Calculated properties

W self-diffusion along the Σ9 (221)[1-10] symmetric tilt grain boundary in bcc W; DFT-PBEsol (remark: the same calculation in r2SCAN missed its lab check; may depend on the cell's width); E^f<sub>SIA</sub> (W) 0.70 eV